DFT results

Mg₂O₈SrV₂ (#110)
functional: r2SCAN shifted to the HSE06 gap
E_onset (direct absorption, α = 1/μm): 5.29 eV
theoretical offset of the absorption onset above the band gap: 0.07 eV
E_onset (direct absorption, α = 10/μm): 5.31 eV
coefficient of direct absorption for 589 nm light: 0.00 per μm
ideal solar conversion efficiency of a 0.5 micron thick PV cell without phonon-assisted absorption: 0.0 %

n-decane (C₁₀H₂₂)
functional: r2SCAN+rVV10 shifted to the HSE06 gap
E_onset (direct absorption, α = 1/μm): 8.21 eV
theoretical offset of the absorption onset above the band gap: 0.09 eV
E_onset (direct absorption, α = 10/μm): 8.37 eV
coefficient of direct absorption for 589 nm light: 0.00 per μm
ideal solar conversion efficiency of a 0.5 micron thick PV cell without phonon-assisted absorption: 0.0 %

F₈Fr₃W (#121)
functional: r2SCAN+U shifted to the HSE06 gap
E_onset (direct absorption, α = 1/μm): 6.55 eV
theoretical offset of the absorption onset above the band gap: 3.22 eV
E_onset (direct absorption, α = 10/μm): 7.16 eV
coefficient of direct absorption for 589 nm light: 0.00 per μm
ideal solar conversion efficiency of a 0.5 micron thick PV cell without phonon-assisted absorption: 0.0 %

sodium tetrabromoaluminate (#62)
functional: r2SCAN+rVV10 shifted to the HSE06 gap
E_onset (direct absorption, α = 1/μm): 5.73 eV
theoretical offset of the absorption onset above the band gap: 0.22 eV
E_onset (direct absorption, α = 10/μm): 6.54 eV
coefficient of direct absorption for 589 nm light: 0.00 per μm
ideal solar conversion efficiency of a 0.5 micron thick PV cell without phonon-assisted absorption: 0.0 %

Cs₂F₁₂LiV₃ (#148)
functional: r2SCAN+U shifted to the HSE06 gap
E_onset (direct absorption, α = 1/μm): 3.34 eV
theoretical offset of the absorption onset above the band gap: 0.03 eV
E_onset (direct absorption, α = 10/μm): 3.42 eV
coefficient of direct absorption for 589 nm light: 0.00 per μm
ideal solar conversion efficiency of a 0.5 micron thick PV cell without phonon-assisted absorption: 1.3 %

F₃OSb (#74)
functional: r2SCAN+rVV10 shifted to the HSE06 gap
E_onset (direct absorption, α = 1/μm): 4.75 eV
theoretical offset of the absorption onset above the band gap: 0.66 eV
E_onset (direct absorption, α = 10/μm): 5.83 eV
coefficient of direct absorption for 589 nm light: 0.00 per μm
ideal solar conversion efficiency of a 0.5 micron thick PV cell without phonon-assisted absorption: 0.0 %

C15H13FN2S (P-1)
functional: r2SCAN+rVV10 shifted to the HSE06 gap
E_onset (direct absorption, α = 1/μm): 3.64 eV
theoretical offset of the absorption onset above the band gap: 0.04 eV
E_onset (direct absorption, α = 10/μm): 3.77 eV
coefficient of direct absorption for 589 nm light: 0.00 per μm
ideal solar conversion efficiency of a 0.5 micron thick PV cell without phonon-assisted absorption: 0.8 %

Cd₂LuO₆Sb (#146)
functional: r2SCAN shifted to the HSE06 gap
E_onset (direct absorption, α = 1/μm): 3.84 eV
theoretical offset of the absorption onset above the band gap: 0.42 eV
E_onset (direct absorption, α = 10/μm): 4.66 eV
coefficient of direct absorption for 589 nm light: 0.00 per μm
ideal solar conversion efficiency of a 0.5 micron thick PV cell without phonon-assisted absorption: 0.4 %

C22H36MnN6O12 (P-1)
functional: r2SCAN+rVV10 shifted to the HSE06 gap
E_onset (direct absorption, α = 1/μm): 5.04 eV
theoretical offset of the absorption onset above the band gap: 1.67 eV
E_onset (direct absorption, α = 10/μm): 5.11 eV
coefficient of direct absorption for 589 nm light: 0.00 per μm
ideal solar conversion efficiency of a 0.5 micron thick PV cell without phonon-assisted absorption: 0.1 %

C₂H₇GdO₈S (#2)
functional: r2SCAN+rVV10 shifted to the HSE06 gap
E_onset (direct absorption, α = 1/μm): 6.86 eV
theoretical offset of the absorption onset above the band gap: 0.09 eV
E_onset (direct absorption, α = 10/μm): 7.75 eV
coefficient of direct absorption for 589 nm light: 0.00 per μm
ideal solar conversion efficiency of a 0.5 micron thick PV cell without phonon-assisted absorption: 0.0 %

C14H6F8Si (C2/c)
functional: r2SCAN+rVV10 shifted to the HSE06 gap
E_onset (direct absorption, α = 1/μm): 3.89 eV
theoretical offset of the absorption onset above the band gap: 0.16 eV
E_onset (direct absorption, α = 10/μm): 3.94 eV
coefficient of direct absorption for 589 nm light: 0.00 per μm
ideal solar conversion efficiency of a 0.5 micron thick PV cell without phonon-assisted absorption: 0.2 %

Ag₃F₆Mn (#14)
functional: r2SCAN+U shifted to the HSE06 gap
E_onset (direct absorption, α = 1/μm): 2.95 eV
theoretical offset of the absorption onset above the band gap: 0.18 eV
E_onset (direct absorption, α = 10/μm): 3.65 eV
coefficient of direct absorption for 589 nm light: 0.00 per μm
ideal solar conversion efficiency of a 0.5 micron thick PV cell without phonon-assisted absorption: 5.1 %

C₁₄H₁₄N₂NiO₅S₂ (#2)
functional: r2SCAN+rVV10 shifted to the HSE06 gap
E_onset (direct absorption, α = 1/μm): 4.49 eV
theoretical offset of the absorption onset above the band gap: 0.30 eV
E_onset (direct absorption, α = 10/μm): 4.73 eV
coefficient of direct absorption for 589 nm light: 0.00 per μm
ideal solar conversion efficiency of a 0.5 micron thick PV cell without phonon-assisted absorption: 0.0 %

BaNiO₈P₂ (#147)
functional: r2SCAN+U shifted to the HSE06 gap
E_onset (direct absorption, α = 1/μm): 2.77 eV
theoretical offset of the absorption onset above the band gap: 0.03 eV
E_onset (direct absorption, α = 10/μm): 2.78 eV
coefficient of direct absorption for 589 nm light: 0.00 per μm
ideal solar conversion efficiency of a 0.5 micron thick PV cell without phonon-assisted absorption: 7.5 %

Li₄O₆TaY (#5)
functional: r2SCAN shifted to the HSE06 gap
E_onset (direct absorption, α = 1/μm): 6.10 eV
theoretical offset of the absorption onset above the band gap: 0.19 eV
E_onset (direct absorption, α = 10/μm): 6.42 eV
coefficient of direct absorption for 589 nm light: 0.00 per μm
ideal solar conversion efficiency of a 0.5 micron thick PV cell without phonon-assisted absorption: 0.0 %

Cl₂S₂TbTm (#25)
functional: r2SCAN+rVV10 shifted to the HSE06 gap
remark: 4f levels left out
E_onset (direct absorption, α = 1/μm): 4.38 eV
theoretical offset of the absorption onset above the band gap: 0.58 eV
E_onset (direct absorption, α = 10/μm): 4.45 eV
coefficient of direct absorption for 589 nm light: 0.00 per μm
ideal solar conversion efficiency of a 0.5 micron thick PV cell without phonon-assisted absorption: 0.0 %